1. (001)-oriented polar orthorhombic Hf0.5Zr0.5O2 (space group Pca2_1) between short-circuited (110)-oriented tungsten electrodes, 8 cation planes thick, ordered alloy, bcc W strained to fit the film, abrupt single-domain model, polarization counted from cubic fluorite, with 1/2 O added and 1/2 H added for each outermost cation at its top interface, polarized away from the top interface: RPBE on r2SCAN+rVV10 geometries (remark: not checked against measurements; includes any change in the interface's reconstruction) energy change from the stoichiometric interface (relative to O2 and H2 at 0 K, uncorrected) -3.64 eV per OH added
2. (111)-oriented polar orthorhombic Hf0.5Zr0.5O2 (space group Pca2_1) between short-circuited (0001)-oriented ruthenium electrodes, 6 cation planes thick, ordered alloy, hcp Ru strained to fit the film, abrupt single-domain model, polarization counted from cubic fluorite, with 1/2 O added and 1/2 H added for each outermost cation at its top interface, polarized away from the top interface: PBEsol on r2SCAN+rVV10 geometries (remark: not checked against measurements; includes any change in the interface's reconstruction) energy change from the stoichiometric interface (relative to O2 and H2 at 0 K, uncorrected) -2.64 eV per OH added